DFT results

## Ba2Ni2Pd2Sb3 [I-4m2]
PET-OMat-S (machine-learned potential) results
wavenumber of the lowest-lying optical phonon at the Brillouin zone centre (negative if imaginary): 48.02 cm-1

## InNiRhMn [Pmmm]
SevenNet-0 (machine-learned potential) results
wavenumber of the lowest-lying optical phonon at the Brillouin zone centre (negative if imaginary): 80.73 cm-1

## C28H16S2 [P21/c], at 1.5 GPa
HSE06+D3(BJ) results
wavenumber of the lowest-lying optical phonon at the Brillouin zone centre (negative if imaginary): 20.28 cm-1

## VGaO4 [I41/a]
DFT-PBEsol results
wavenumber of the lowest-lying optical phonon at the Brillouin zone centre (negative if imaginary): 58.45 cm-1
direction-averaged optical dielectric constant: 4.360
n_avg (long-wavelength limit, mean over directions): 2.088
Δn (ne − no): -0.362

## RhAuSe2 [P63/mmc]
N12 results
wavenumber of the lowest-lying optical phonon at the Brillouin zone centre (negative if imaginary): 22.19 cm-1

## NbBaB4 [P6/mmm]
DFT-r2SCAN results
wavenumber of the lowest-lying optical phonon at the Brillouin zone centre (negative if imaginary): 109.7 cm-1

## ZnTiLa2As2O2 [P-4m2]
SevenNet-l3i5 (machine-learned potential) results
wavenumber of the lowest-lying optical phonon at the Brillouin zone centre (negative if imaginary): 56.70 cm-1

## tausonite (TiSrO3), +2.4% biaxial strain in the (111) plane
DFT-r2SCAN results
wavenumber of the lowest-lying optical phonon at the Brillouin zone centre (negative if imaginary): -180.8 cm-1
direction-averaged optical dielectric constant: 5.713
n_avg (long-wavelength limit, mean over directions): 2.390
observed: unstrained TiSrO3 (Pm-3m): electronic permittivity = 6.1 (from refractive index squared); unstrained TiSrO3 (cubic, Pm-3m): refractive index = 2.409 (at 589 nm, synthetic)

## Al3Mo4W [I4/mcm]
PET-MAD-S 1.6 (machine-learned potential) results
wavenumber of the lowest-lying optical phonon at the Brillouin zone centre (negative if imaginary): 87.37 cm-1

## Na9NTe3 [Pm-3m]
PET-MAD-S 1.6 (machine-learned potential) results
wavenumber of the lowest-lying optical phonon at the Brillouin zone centre (negative if imaginary): 76.20 cm-1

## Zn4BeS3Se2 [R3m]
DFT-PBEsol results
wavenumber of the lowest-lying optical phonon at the Brillouin zone centre (negative if imaginary): 42.48 cm-1

## YBaSb [I4/mmm]
PET-MAD-S 1.6 (machine-learned potential) results
wavenumber of the lowest-lying optical phonon at the Brillouin zone centre (negative if imaginary): 58.93 cm-1

## PbAg2BeSe4 [I-4]
MACE-MPA-0 (machine-learned potential) results
wavenumber of the lowest-lying optical phonon at the Brillouin zone centre (negative if imaginary): 39.82 cm-1

## ordered HfTe0.5Se0.5 [P-6m2]
SevenNet-l3i5 (machine-learned potential) results
wavenumber of the lowest-lying optical phonon at the Brillouin zone centre (negative if imaginary): 87.70 cm-1

## ZrHf2N [Cmmm]
HSE12s results
wavenumber of the lowest-lying optical phonon at the Brillouin zone centre (negative if imaginary): 117.2 cm-1

## Ca3Au2Zn2Sb4 [P-3m1]
PET-MAD-S 1.6 (machine-learned potential) results
wavenumber of the lowest-lying optical phonon at the Brillouin zone centre (negative if imaginary): 27.79 cm-1

## Au2LuLaO6 [R32]
SevenNet-l3i5 (machine-learned potential) results
wavenumber of the lowest-lying optical phonon at the Brillouin zone centre (negative if imaginary): -208.2 cm-1

## Cs2YScTe4 [P-3m1]
SevenNet-l3i5 (machine-learned potential) results
wavenumber of the lowest-lying optical phonon at the Brillouin zone centre (negative if imaginary): 24.67 cm-1

## Zr2WHfC4 [R-3m]
PET-MAD-S 1.6 (machine-learned potential) results
wavenumber of the lowest-lying optical phonon at the Brillouin zone centre (negative if imaginary): 75.60 cm-1

## FeTa5 [Cmmm]
MACE-MPA-0 (machine-learned potential) results
wavenumber of the lowest-lying optical phonon at the Brillouin zone centre (negative if imaginary): 82.61 cm-1

## PbN3Br [P21/m]
DFT-PBEsol results
wavenumber of the lowest-lying optical phonon at the Brillouin zone centre (negative if imaginary): 28.14 cm-1
direction-averaged optical dielectric constant: 5.963
strong-absorption edge at α = 10 × 10⁴ cm⁻¹: 2.924 eV
reflectance at 589 nm: 24.05 %
589 nm refractive index: 2.925
k at 589 nm: 0.000

## Ga3CoTi4 [P4/mmm]
DFT-PBEsol results
wavenumber of the lowest-lying optical phonon at the Brillouin zone centre (negative if imaginary): 68.64 cm-1

## ZrLi2Rb2Se4 [C222]
DFT-PBEsol results
wavenumber of the lowest-lying optical phonon at the Brillouin zone centre (negative if imaginary): 28.65 cm-1

## LuCu5 [F-43m]
DFT-r2SCAN results
wavenumber of the lowest-lying optical phonon at the Brillouin zone centre (negative if imaginary): 103.2 cm-1